Computed values

DFT-PBEsol run on Co2NiCu (space group I-4m2), (100) facet, 7.0 Å thick finished: mean distance to the nearest neighbour = 2.394 Å, distance between the film's outermost nuclei = 5.376 Å, shortest distance between two atoms = 2.363 Å